DFT results

- TaNbC2 [R-3m], (11-20) surface, 6.3 Å film: r²SCAN work function 4.06 eV
- TaTiSi₂(112̄0) surface [R3̄m, no. 166], 5.4 Å thick: PBEsol surface energy 2.13 J/m²
- InAlP2 [Cm]: PBEsol formation energy -0.38 eV per atom
- NaPd₃(100) surface [I4/mmm, no. 139], 7.9 Å thick: PBEsol theoretical band gap 0.00 eV
- Bi₄Sb₂Te₇S₂, isolated sheet: HSE06@PBE ionization energy 5.41 eV
- Si₂N₂O(010) surface [Cmc2₁, no. 36], 8.3 Å thick: PBE surface energy 2.00 J/m²
- ScAlN₂ [P3m1, no. 156], C(N) center (next to 3 Al and 1 Sc), 1/18 substitution: PBEsol lattice constant a 3.350 Å, lattice constant c 5.075 Å, mean distance from the doped site to its 4 nearest neighbours 2.083 Å, change in volume per atom 0.554 %
- GeSi3 [R-3], In substituting for Ge, 1 in 8: PBEsol density of states within about 0.4 eV of the Fermi level 0.168 states/eV per atom
- CdSiBi₂ [I4̄2d, no. 122]: r2SCAN+D4 theoretical band gap 0.00 eV
- theta-Al₂O₃(100) surface, 5.8 Å thick: HSEsol theoretical band gap 5.88 eV; vs experiment: bulk Al2O3 (θ, C2/m): band gap = 7.4 eV
- Sn₂GeSi(112̄0) surface [R3m, no. 160], slab thickness 4.3 Å, H-passivated: HSEsol theoretical smallest direct gap 2.561 eV
- NiZnAl2 [P21/m]: PBE density of states within about 0.2 eV of the Fermi level 0.320 states/eV per atom
- AlB2-type ZrB₂, neutral Bᵢ center, 24 atoms per supercell: PBEsol density of states within about 0.4 eV of the Fermi level 0.155 states/eV per atom
- Na₂NiF₆ [Fm3̄m, no. 225]: PET-MAD-S 1.6 (machine-learned potential) volume 11.9 Å³ per atom
- B1 AlN(110) surface, 5.7 Å thick: PBE ionization energy 4.52 eV; vs experiment: AlN (P63mc): ionisation energy = 9.5 eV (air-exposed epitaxial film, unchanged after sputter and anneal, synchrotron ARUPS)
- MoSTe [P3̄m1, no. 164], neutral V(Te) center, 24-atom supercell, -0.8% in-plane biaxial strain, (0001)-oriented in the ordered crystal's frame: optB86b-vdW theoretical gap between filled and empty levels 0.000 eV
- SiGe₂C [P4̄m2, no. 115]: PBE+D3 density of states within about 0.4 eV of the Fermi level 0.080 states/eV per atom
- AlBAsSb [R3m, no. 160], neutral Al(B) center, relative to the pure elements, supercell of 28 atoms: PBE formation energy -2.35 eV
- Pb₄SnSe₅(100) surface [I4/mmm, no. 139], 4.4 Å thick: r²SCAN (remark: doubtful: it includes the strain energy of another functional's geometry) surface energy 0.23 J/m²
- PtCu₄(101̄1) surface [R3̄m, no. 166], 6.8 Å thick: PBEsol surface energy 1.93 J/m²
- HfZrTiN3 [Imm2], (010) surface, 6.7 Å film: r²SCAN (remark: doubtful: it includes the strain energy of another functional's geometry) surface energy 1.52 J/m²
- TaWSSe₃ [P3m1, no. 156]: LDA (remark: doubtful: it includes the strain energy of another functional's geometry) formation energy -0.79 eV per atom
- wurtzite AlP: PBE0@PBE theoretical smallest direct gap 3.872 eV; vs experiment: AlP (F-43m): smallest direct gap = 3.62 eV
- ZnCdSn₂O₆ [R3, no. 146]: PBE+D3(BJ) volume 12.4 Å³ per atom